Within DFT (PBEsol), SrPdCuGe2 [I-4m2, #119] (external pressure of 8 GPa) is found to have a mean atomic volume of 17.4 Å^3/atom.
Be4MgSe4Te [Imm2, #44] was studied in mBEEF, where its orientationally averaged effective hole mass (harmonic average) equals 0.499 m_0.
Within r²SCAN+rVV10, BeZn3Se2Te2 [Pmm2, #25] is found to have a computed minimum direct band gap of 1.903 eV.
W3V [Cmcm, #63] was studied in MACE-MPA-0 (machine-learned potential), where its min. optical phonon freq. at Γ (imag. as negative) equals 122.3 cm⁻¹.
Within Stillinger-Weber (force field), CdZn2Te3 [P3m1, #156] is found to have a min. optical phonon freq. at Γ (imag. as negative) of 44.79 cm⁻¹.
Within r²SCAN+D3(BJ), Al2SnSe [I-42d, #122] is found to have a maximum zone-centre vibrational frequency of the computational cell of 351.7 cm⁻¹.
AgAuBr3Cl [Cc, #9] was studied in SevenNet-0+D3(BJ) (machine-learned potential), where its bulk elastic modulus equals 15 GPa.
La4NiPt3Si4 [C2, #5] (external pressure of 0.5 GPa) was studied in DFT (PBEsol), where its min. optical phonon freq. at Γ (imag. as negative) equals 62.18 cm⁻¹.
Within hybrid DFT (HSE06), Li2LaBiTe4 [P2/m, #10] is found to have a calculated density of 5.943 g/cm3, an average nearest-neighbor distance ⟨dNN⟩ of 3.073 Å, a lattice constant a of 7.521 Å, a cell parameter along the b axis of 4.464 Å, a c of 7.717 Å and a conventional unit-cell parameter β of 109.8 deg.
LiLa2AuO2Se2 [P-4m2, #115] was studied in r²SCAN+D3(BJ)-ATM, where its formation energy per atom equals -2.43 eV/atom.
Within PBE0-1/3, Fr2AgBiBr3Cl3 [Fmm2] (remark: doubtful: it includes the strain energy of another functional's geometry) is found to have an enthalpy of mixing ΔH_mix from the Fm-3m end members Fr2AgBiCl6 and Fr2AgBiBr6 of 3.900 meV per atom.
Within DFT (PBEsol), Y6BiO12 [R-3, #148] (-2.4% strain along [0001], no Poisson relaxation) is found to have a density of electronic states g(E) within roughly 0.4 eV on either side of the Fermi level of 0.555 states/eV per atom, a strain energy per atom of 6.539 meV per atom and a tension-positive uniaxial stress of -6.527 GPa.
Within DFT (PBEsol), HfTa3Ga4Sb4 [I4mm, #107] is found to have a mean atomic volume of 19.1 Å^3/atom.
Within PET-MAD-S 1.6+D3(BJ) (machine-learned potential), Zn2PAt [I-42d] is found to have an elastic stiffness coefficient c44 of 27.48 GPa, a ν (Hill average) of 0.308, a longitudinal wave speed cL in a polycrystal of 3.480 km/s, a polycrystalline shear wave velocity of 1.834 km/s and a ΘD (elastic) of 205.9 K.
YCu4Zn2 [I4/mmm, #139] (+2.25% biaxial strain parallel to (001)) was studied in r²SCAN+SOC, where its mean atomic volume equals 14.9 Å^3/atom.
Mg2ZnSi [Amm2, #38] was studied in DFT (PBEsol), where its computed Eg equals 0.00 eV.